Compound, Symmetry, System, Functional, Remark, Result
"tetragonal (P42/nmc) HfO2 with Sr on 6.25% of the cation sites and compensating vacancies on 3.12% of the O sites, with the dopants filling adjacent cation planes in turn, normal to the polar phase's c axis", -, "stress-free, Hf30Sr2O62 cell", r2SCAN+rVV10, "the tetragonal cell is distorted, and is tetragonal only on average", effective coordination number (ECN) of Sr 7.6; mean bond length around Sr 2.516 angstrom; effective coordination number (ECN) of Hf 6.6; mean bond length around Hf 2.131 angstrom; effective coordination number (ECN) of O 3.3; mean bond length around O 2.136 angstrom
quartz (SiO2), P3221, "Fe substituting for Si, charge 0, spin 2, about C2 symmetry, nucleus: Fe with 4 O at 1.74 to 1.76 Å, part of the defect and with the most spin", HSE06, "transition-metal guests' couplings missed their lab check; the orbital term is left out, and may be large", isotropic ⁵⁷Fe hyperfine coupling constant A_iso -15.6 MHz; ⁵⁷Fe dipolar hyperfine parameter A_dip (A∥ = A_iso + 2A_dip) 3.10 MHz
clean RuAl(110), -, "surface Ru atom (bonded to 6 Al and 4 Ru, and to N of the adsorbate; 0.1 Å above the adsorbate-free surface's top heavy atom) beside reacted NO (split into N (on Al and Ru) and O (on Al and Ru)), adsorbed at an areal density of 1.00/nm²", r2SCAN on r2SCAN+rVV10 geometries, other products may be lower, "atoms-in-molecules (AIM) charge on Ru in the ground state -1.02 e; Ru Bader charge (core-hole state, incl. hole charge) -1.02 e"
gaseous TiH(NHMe)3, -, name: hydridotris(methylamido)titanium, B2GP-PLYP-D3(BJ)//ωB97X-D3(BJ), not checked against measurements, vertical IE 8.65 eV; IP_ad (cation rearranges during geometry optimization) 6.38 eV; AEA 0.14 eV; anion vertical detachment energy 0.67 eV
"Ge(111), with one H on each top Ge atom", -, "etch step (*Ge)3GeH + H2O(g) + H2O(g) → (*Ge)3Ge(OH) + H2(g) + H2O(g) (H2O replacing H, with a second H2O as the proton's relay), 1.25 nm² cell", HSE06-D3(BJ)//r2SCAN+rVV10, not checked against measurements, total binding energy of the two coadsorbed reactants relative to the free molecules and surface (negative if bound) -0.48 eV; net energy change from isolated reactants to isolated products 0.11 eV; energy change on forming the adsorbed products from the separated reactants -0.30 eV; E(both gaseous products desorbed) − E(both adsorbed) 0.41 eV
orthorhombic NiSi, Pnma, "freestanding 0.84 nm thick membrane with (001) surface orientation, made, conduction along [010] at 300 K, slab of 12 atomic layers cleaved to leave Si 0.59 Å above the underlying Ni plane on each face, ordered array of 5.9 F adatoms per nm² on the upper face", r²SCAN, not checked against measurements, "ballistic Landauer conductance per width 5.79 G₀/nm; ballistic conductance per unit cross-sectional area 0.537 ×10¹⁵ S/m²; specific ballistic conductance (G/A) divided by its bulk value 0.948; conductivity ratio σ/σ_bulk assuming equal, constant relaxation times 0.768"
"AlN(0001), with three F for every four top Al atoms", -, "Al atom (in C2H6Al; bonded to 2 C, and to 2 F of the surface) of reacted AlMe2Cl (split into C2H6Al (on Al and F) and Cl (on Al)), coverage 1.00 per nm²", r2SCAN ΔSCF on r2SCAN+rVV10 geometries, "its lab check passed, but had no case like this; the slab has an unscreened polarization field; other products may be lower", final-state contribution to the Al 2p3/2 core-level shift relative to the substrate peak 0.87 eV
ferroelectric orthorhombic (Pca2_1) HfO2 with 3.12% uncompensated oxygen vacancies (per O site), -, "(001) film at 0% biaxial strain, Hf32O62 cell, uniform polarization reversal with oxygen crossing the cation planes, through Pbcm", PBEsol, not checked against measurements, "polarization switching barrier 148.5 meV per formula unit; end-point energy difference of the switching path (final minus initial) at fixed dopant arrangement 0.0 meV per formula unit; spontaneous polarisation along c, taken as half the switched charge 66.5 μC cm⁻²"
hydroxylated monoclinic ZrO2 (-111) surface with a bridging OH density of 4.5 nm⁻², -, "reaction O-H* + Hf(NMe2)4 → O-Hf(NMe2)3* + HNMe2 (Hf(NMe2)4 = tetrakis(dimethylamido)hafnium) at a full inhibitor layer of butanethiol (bound by BuSH + OH* → C4H9S* + H2O; 3.0 per nm²), less one molecule per cell,, simulation cell cross-section 1.33 nm²", ωB97M-V//r2SCAN+rVV10, not checked against measurements; an unconfirmed saddle, "energy of the transition state with respect to the separated reactants -1.21 eV; reaction barrier from the adsorbed state 0.59 eV; change in transition-state energy due to the inhibitor (inhibited − uninhibited, most favorable site on each) 1.42 eV"
amorphous InGaZnO4 (cooled at 270 K/ps), -, "In atom (bonded to 5 O; to 6 O without the defect; 2.36 Å from the defect) at an O vacancy (charge +2; the missing O was bonded to 2 In and 2 Zn; nearest metals In at 2.4 Å, Zn at 2.4 Å, In at 2.4 Å, Zn at 2.5 Å and Zn at 3.2 Å)", r²SCAN, "such values missed their lab check, which had only other elements; a learned potential made the glass", indium-115 quadrupolar coupling C_Q -289 MHz; quadrupolar asymmetry parameter η_Q 0.48
"bare Ru(0001) versus hydroxylated monoclinic ZrO2(-111), with 4.5 bridging OH per nm²", -, "initial uptake of tricarbonyl(trimethylenemethane)ruthenium after the inhibitor trimethoxy(propyl)silane (100 Pa; a full layer wherever it stays), precursor at 10 Pa", transition-state theory on r2SCAN+rVV10 (no better than guessing on published processes), "this method missed its lab check on sticking probabilities; first steps on ideal surfaces, not a film's selectivity; this approach missed its lab check on selectivity; uptake on Ru(0001) may be too high; uptake on ZrO2 may be too low", log10 of the uptake rate ratio of Ru(0001) to ZrO2 at 150 °C 35.9; log10 of the uptake rate ratio of Ru(0001) to ZrO2 at 250 °C 28.9; log10 of the uptake rate ratio of Ru(0001) to ZrO2 at 350 °C 24.1
clean Si(100)-p(2×2) surface with asymmetric dimers, -, "Cl atom (bonded to Si; Cl-Si 2.08 Å; one of 4 alike) of intact adsorbed Si2Cl6, adsorbed at an areal density of 0.85/nm²", PBEsol ΔSCF on r2SCAN+rVV10 geometries, "its lab check passed, but had no case like this; at best metastable, as a reacted form is lower", "E_B(Cl 2p3/2) (adsorbate-free surface E_vac = 0, calibrated to one experimental line) 204.22 eV"
clean NiAl(110), -, "C atom (in C5O5W; bonded to O and W; one of 4 alike) of reacted W(CO)6 (split into C5O5W (on Al and Ni) and CO (on Ni)), adsorbed at an areal density of 1.08/nm²", PBEsol ΔSCF on r2SCAN+rVV10 geometries, "its lab check passed, but had no case like this; other products may be lower", "C 1s BE (vs. E_F, one-point calibration to experiment) 286.05 eV"
InF3 (01-12), -, "reaction In(C2H5)* + F* + C2H6(g) → In(C2H5)2* + HF(g) at a top In atom (originally bonded to 6 F), 1.17 nm^2 surface supercell", rev-vdW-DF2//r2SCAN+rVV10, not checked against measurements; a state may be metastable, ligand uptake energy (negative = exothermic) 1.87 eV
V + Kr system (two neutral atoms in free space), -, "ΔE = E_pair − ΣE_atom, lowest electronic state identified", scalar-relativistic Hartree-Fock, not checked against measurements, E_int at R = 1.2 Å 61.00 eV; E_int at R = 1.3 Å 42.84 eV; E_int at R = 1.4 Å 30.33 eV; E_int at R = 1.5 Å 21.60 eV; E_int at R = 1.6 Å 15.33 eV; E_int at R = 1.8 Å 7.748 eV
monoclinic HfO2, -, "Ru substituting for Hf, charge 0, spin 1, about C1 symmetry, nucleus: O with 3 Hf at 2.08 to 2.14 Å, 2.68 Å from the atom with the most spin", PBEsol on HSE06 geometries, -, isotropic hyperfine interaction with the oxygen-17 nucleus -9.82 MHz; anisotropic ¹⁷O hyperfine coupling constant b (A∥ = a + 2b) -4.53 MHz; C_Q(¹⁷O) 1.03 MHz; atomic spin population (Voronoi partitioning) 0.059 electrons